When Al2SiO5 (P-1) is measured, the thermal conductivity is 14.2 W/(m K) (kyanite, polycrystal, 298 K). We ran DFT-r2SCAN on kyanite (Al2SiO5) (temperature: 300) and found that its lattice thermal conductivity in its best direction at 300 K by the Boltzmann equation in r2SCAN is 26.76 W/(m K), its mean lattice thermal conductivity with one isotope of each element at 300 K by the Boltzmann equation in r2SCAN is 23.37 W/(m K), its share of the heat-carrying phonons' scattering that is by four-phonon collisions at 300 K by the Boltzmann equation in r2SCAN is 2.1 %, its free path beyond which half of the heat is carried at 300 K by the Boltzmann equation in r2SCAN is 86.8 nm, its lattice thermal conductivity along a at 300 K by the Boltzmann equation in r2SCAN is 21.55 W/(m K) and its lattice thermal conductivity along b at 300 K by the Boltzmann equation in r2SCAN is 24.19 W/(m K).

When Nd2SbO (space group P4/nmm) is calculated with DFT-r2SCAN, the volume is 24.3 Å³ per atom.